{"compound": "GaN(0001) covered with ¾ Cl per top-layer Ga", "system": "one impact of a neutral 50 eV Ar atom, incident along the normal, on a line that passes 1.65 Å from Cl 1.8 Å above the top and 1.91 Å from Cl 1.8 Å above the top, slab at 0 K, depths below the host's highest atom, negative above it", "method": "r²SCAN molecular dynamics", "remark": "one trajectory, not a mean", "instantaneous separation r between the projectile and its nearest neighbour at 29.9 fs [angstrom]": 1.36, "instantaneous separation r between the projectile and its nearest neighbour at 56.2 fs [angstrom]": 2.14, "instantaneous separation r between the projectile and its nearest neighbour at 101.9 fs [angstrom]": 2.99, "instantaneous separation r between the projectile and its nearest neighbour at 166.7 fs [angstrom]": 2.38, "instantaneous separation r between the projectile and its nearest neighbour at 206 fs [angstrom]": 3.10}